| crystal | system | functional | remark | result |
|---|---|---|---|---|
| gas-phase reaction TiCl4 + NH3 → TiCl3(NH2) + HCl | - | ωB97M(2)//PBE0-D3(BJ) | not checked against measurements; the barrier from the reactants' complex may be much higher | single-step enthalpy of the transition state relative to separated reactants at 298 K 87.2 kJ/mol |
| gas-phase reaction Hf(CH3O)3Cp + cyclo[CH2SiH2CH2SiH2] → Hf(CH2SiH2CH2SiH2(cyclo[CHCHCHCHCH]))(CH3O)3 | second reactant: a molecular model of a carbosilane ring of two Si; surface modeled: a low-k organosilicate | PBE0-D3(BJ)//ωB97X-D3(BJ) | not checked against measurements; another of the model's groups binds in the highest saddle, which may lie too low | enthalpy barrier at 298 K with respect to the free reactants on the singlet potential energy surface 163.4 kJ/mol |
| gas-phase reaction Al(Me-amd)(CH3)2 → Al(CH3NC(CH2)NCH3)(CH3) + CH4 | Me-amd: N,N'-dimethylacetamidinate | ωB97M(2)//PBE0-D3(BJ) | the same calculation in ωB97M-V missed its lab check on main-group barriers | activation enthalpy at 298 K (one step) 255.8 kJ/mol |
| ZrCl4 + SiHCl3 → Zr(SiCl3)Cl3 + HCl (silylation, gas phase) | - | PBE0-D3(BJ)//ωB97X-D3(BJ) | not checked against measurements; the saddle lies below the separated products | enthalpy barrier at 298 K with respect to the free reactants on the singlet potential energy surface 174.1 kJ/mol |
| gas-phase reaction Bi(OtBu)3 + HF → BiF(OtBu)2 + tBuOH | - | ωB97M(2)//PBE0-D3(BJ) | not checked against measurements; the reactants first form a complex; the barrier from the reactants' complex may be much higher | single-step enthalpy of the transition state relative to separated reactants at 298 K -36.1 kJ/mol |
| the gas-phase reaction SnH3(OiPr) → SnH4 + Me2CO | - | ωB97M-V//PBE0-D3(BJ) | not checked against measurements | enthalpy of activation at 298 K (one step) 204.3 kJ/mol; Gibbs activation energy of the one-step reaction at 298 K and 1 bar 208 kJ/mol; Gibbs activation energy of the one-step reaction at 500 K and 1 bar 210 kJ/mol; Gibbs activation energy of the one-step reaction at 700 K and 1 bar 211 kJ/mol |
| gas-phase reaction TaCl4(NHiPr) → TaHCl4 + HN=CMe2 | - | ωB97M-V//PBE0-D3(BJ) | not checked against measurements; the saddle lies below the separated products | enthalpy of activation at 298 K (one step) 149.4 kJ/mol; Gibbs activation energy of the one-step reaction at 298 K and 1 bar 153 kJ/mol; Gibbs activation energy of the one-step reaction at 500 K and 1 bar 154 kJ/mol; Gibbs activation energy of the one-step reaction at 700 K and 1 bar 156 kJ/mol |
| gas-phase reaction SrCp2 + H2O → SrCp(OH) + CpH | - | PBE0-D3(BJ) | not checked against measurements; the saddle lies below the separated products; the barrier from the reactants' complex may be much higher | single-step enthalpy of the transition state relative to separated reactants at 298 K 13.2 kJ/mol; entropy of activation at 298 K and 1 bar (elementary step, from separated reactants) -143 J/(mol K) |
| the gas-phase reaction Se(OMe)2 → SeH(OMe) + HCHO | - | ωB97M-V//PBE0-D3(BJ) | not checked against measurements | enthalpy of activation at 298 K (one step) 203.8 kJ/mol; Gibbs activation energy of the one-step reaction at 298 K and 1 bar 206 kJ/mol; Gibbs activation energy of the one-step reaction at 500 K and 1 bar 207 kJ/mol; Gibbs activation energy of the one-step reaction at 700 K and 1 bar 207 kJ/mol |
| gas-phase reaction HfCp2Cl2 + Si(OH)(CH3)(OSiH3)2 → Hf(OSi(CH3)(OSiH3)2)CpCl2 + CpH | second reactant: a molecular model of a silanol beside a methyl; surface modeled: a low-k organosilicate | PBE0-D3(BJ)//ωB97X-D3(BJ) | not checked against measurements | enthalpy barrier at 298 K with respect to the free reactants on the singlet potential energy surface 35.5 kJ/mol |
| gas-phase ligand exchange between ZrCl4 and SiH2I2 to form ZrCl3I and SiH2ClI | - | r²SCAN-D4//ωB97X-D3(BJ) | not checked against measurements | enthalpy barrier at 298 K with respect to the free reactants on the singlet potential energy surface 77.5 kJ/mol |
| gas-phase reaction SnH3(NEtMe) → SnH3(NHMe) + C2H4 | - | ωB97M(2)//PBE0-D3(BJ) | not checked against measurements | enthalpy of activation at 298 K (one step) 260.7 kJ/mol |
| gas-phase reaction SnMe3(NMe2) → SnHMe3 + MeN=CH2 | - | ωB97M-V//PBE0-D3(BJ) | not checked against measurements | enthalpy of activation at 298 K (one step) 253.6 kJ/mol; Gibbs activation energy of the one-step reaction at 298 K and 1 bar 256 kJ/mol; Gibbs activation energy of the one-step reaction at 500 K and 1 bar 256 kJ/mol; Gibbs activation energy of the one-step reaction at 700 K and 1 bar 256 kJ/mol |
| gas-phase reaction SiH2(NHtBu)2 + NH3 → SiH2(NH2)(NHtBu) + tBuNH2 | - | CCSD(T)//PBE0-D3(BJ) | not checked against measurements; the barrier from the reactants' complex may be much higher | single-step enthalpy of the transition state relative to separated reactants at 298 K 113.8 kJ/mol |
| gas-phase reaction Fe(dmap)3 + H2O → Fe(OH)(dmap)2 + Hdmap | dmap: 1-dimethylamino-2-propoxo | r²SCAN-D4//PBE0-D3(BJ) | not checked against measurements; the saddle lies below the separated products; the reactants first form a complex; the barrier from the reactants' complex may be much higher | single-step enthalpy of the transition state relative to separated reactants at 298 K -13.0 kJ/mol |
| gas-phase reaction GaH2(OMe) → GaH3 + HCHO | - | ωB97M(2)//PBE0-D3(BJ) | not checked against measurements; the saddle lies below the separated products | enthalpy of activation at 298 K (one step) 145.8 kJ/mol |
| gas-phase reaction BCl2(OMe) → BHCl2 + HCHO | - | ωB97M(2)//PBE0-D3(BJ) | not checked against measurements | enthalpy of activation at 298 K (one step) 280.1 kJ/mol |
| gas-phase reaction Mo(Me-amd)3 + H2 → MoH(Me-amd)2 + HMe-amd | Me-amd: N,N'-dimethylacetamidinato | ωB97M(2)//PBE0-D3(BJ) | not checked against measurements; oxidative addition wasn't searched | single-step enthalpy of the transition state relative to separated reactants at 298 K 156.2 kJ/mol |
| In(CH3)3 + SiH2Cl2 → In(SiHCl2)(CH3)2 + CH4 (silylation, gas phase) | - | r²SCAN-D4//ωB97X-D3(BJ) | not checked against measurements | enthalpy barrier at 298 K with respect to the free reactants on the singlet potential energy surface 116.5 kJ/mol |
| AlH(CH3)2 + NH2 → Al(CH3)2 + NH3 (abstraction, gas phase) | - | PBE0-D3(BJ)//ωB97X-D3(BJ) | the same calculation in ωB97M-V missed its lab check on activation energies; the saddle lies below the separated products | activation enthalpy ΔH‡ at 298 K for the doublet pathway from isolated reactants -113.8 kJ/mol |
| gas-phase reaction GaBr3 + NH3 → GaBr2(NH2) + HBr | - | ωB97M-V | not checked against measurements; the saddle lies below the separated products; the barrier from the reactants' complex may be much higher | single-step enthalpy of the transition state relative to separated reactants at 298 K 50.7 kJ/mol; Gibbs free energy of activation at 298 K and 1 bar (one step, relative to separated reactants) 92 kJ/mol; Gibbs free energy of activation at 500 K and 1 bar (one step, relative to separated reactants) 121 kJ/mol; Gibbs free energy of activation at 700 K and 1 bar (one step, relative to separated reactants) 149 kJ/mol; entropy of activation at 298 K and 1 bar (elementary step, from separated reactants) -138 J/(mol K) |
| gas-phase reaction SiH2I2 → SiI2 + H2 | - | RPBE//PBE0-D3(BJ) | the same calculation in ωB97M-V missed its lab check on main-group barriers | activation enthalpy at 298 K (one step) 230.5 kJ/mol |
| gas-phase reaction Al(CH3CH(CH3)O)(CH3)2 + SiH3NHSiH3 → Al(CH3CH(CH3)O)(N(SiH3)2)(CH3) + CH4 | second reactant: a molecular model of an imide bridge; surface modeled: silicon nitride | ωB97M-V//ωB97X-D3(BJ) | not checked against measurements | enthalpy barrier at 298 K with respect to the free reactants on the singlet potential energy surface 17.9 kJ/mol |
| the gas-phase reaction TaH5 + HF → TaH4F + H2 | - | ωB97M(2)//PBE0-D3(BJ) | not checked against measurements; the reactants first form a complex; the barrier from the reactants' complex may be much higher | single-step enthalpy of the transition state relative to separated reactants at 298 K -41.4 kJ/mol |
| gas-phase reaction TaF4(OiPr) → TaHF4 + Me2CO | - | r²SCAN-D4//ωB97M-V | not checked against measurements; the saddle lies below the separated products | enthalpy of activation at 298 K (one step) 155.4 kJ/mol |
| gas-phase reaction In(CH3)3 + CH3OH → In(CH3O)(CH3)2 + CH4 | - | ωB97M-V//ωB97X-D3(BJ) | this method missed its lab check on activation energies | enthalpy barrier at 298 K with respect to the free reactants on the singlet potential energy surface 32.1 kJ/mol |
| gas-phase reaction WCl4 + NH3 → WCl3(NH2) + HCl | - | ωB97M(2)//PBE0-D3(BJ) | not checked against measurements; the barrier from the reactants' complex may be much higher | single-step enthalpy of the transition state relative to separated reactants at 298 K 43.5 kJ/mol |
| gas-phase ligand exchange between SiH2I2 and SiH3N(CH3)2 to form SiHI2N(CH3)2 and SiH4 | - | r²SCAN-D4//ωB97X-D3(BJ) | not checked against measurements; part of the path wasn't followed, so the barrier may be higher | enthalpy barrier at 298 K with respect to the free reactants on the singlet potential energy surface 65.7 kJ/mol |
| gas-phase reaction SiMe(NMe2)3 + HF → SiF(NMe2)3 + CH4 | - | CCSD(T)//PBE0-D3(BJ) | not checked against measurements; the barrier from the reactants' complex may be much higher | single-step enthalpy of the transition state relative to separated reactants at 298 K 156.4 kJ/mol |
| gas-phase reaction CdMe2 + H2O → CdMe(OH) + CH4 | - | r²SCAN-D4//PBE0-D3(BJ) | not checked against measurements; the barrier from the reactants' complex may be much higher | single-step enthalpy of the transition state relative to separated reactants at 298 K 67.8 kJ/mol |
| gas-phase reaction ZnH(SH) → Zn + H2S | - | ωB97M-V//PBE0-D3(BJ) in PySCF | not checked against measurements; spin-contaminated | enthalpy of activation at 298 K (one step) 282.8 kJ/mol |
| gas-phase reaction AlF3 + HCOOH → Al(HCOO)F2 + HF | - | CCSD(T)//ωB97X-D3(BJ) | the same calculation in ωB97M-V missed its lab check on activation energies; the saddle lies below the separated products | enthalpy barrier at 298 K with respect to the free reactants on the singlet potential energy surface -46.1 kJ/mol |